First-principles data

Sn2Sc3Si3 (space group P-62m, hexagonal) by PBEsol (remark: doubtful: the cell and its end members may not have kept one structure) => mixing energy relative to Sc3Si5 and Sc3Sn5 in the P-62m structure 106.0 meV atom⁻¹
Sn3Sc3Si2 (space group P-62m, hexagonal) by PET-OMAD-S (machine-learned potential) (remark: doubtful: the cell and its end members may not have kept one structure) => mixing energy relative to Sc3Si5 and Sc3Sn5 in the P-62m structure 31.65 meV atom⁻¹